Computed values

LDA gives rhombohedral lanthanum platinum telluride (La2PtTe) (space group R-3m) a formation energy of -1.3 eV/atom. r²SCAN predicts that ScNi4Cu (space group F-43m) has a formation energy of -0.3 eV/atom. HSE06 gives orthorhombic Ga2Al2PBi3 (space group Amm2) (remark: doubtful: it includes the strain energy of another functional's geometry) a formation energy of -0.1 eV/atom. BEEF-vdW predicts that rhombohedral potassium vanadium chloride (KVCl6) (space group R-3) has a formation energy of -1.4 eV/atom. r²SCAN predicts that trigonal cesium titanium chloride (Cs2TiCl6) (space group P-3m1) has a formation energy of -2.1 eV/atom. Measurements on Cs2TiCl6 (Fm-3m) find a formation enthalpy of -1797 kJ/mol, or -2.069 eV/atom. r2SCAN+rVV10 predicts that rhombohedral indium gallium boride (In2GaB6) (space group R-3m) has a formation energy of 0.5 eV/atom. r²SCAN gives tetragonal AlInPd2Pt2Ti2 (space group P-4m2) a formation energy of -0.8 eV/atom. PBEsol gives cubic lanthanum palladium phosphide (LaPdP) (space group F-43m) a formation energy of -1.0 eV/atom. r²SCAN gives monoclinic magnesium zinc oxide (Mg3ZnO4) (space group Pm) a formation energy of -2.6 eV/atom. MACE-MPA-0 (machine-learned potential) predicts that Zr2Sn (space group I4/mcm) has a formation energy of -0.4 eV/atom. PBEsol gives hexagonal Ta4C2PS (space group P-6m2) a formation energy of -0.8 eV/atom. LDA gives Pb2CdSeS2 (space group C2/c) (remark: doubtful: it includes the strain energy of another functional's geometry) a formation energy of -0.6 eV/atom.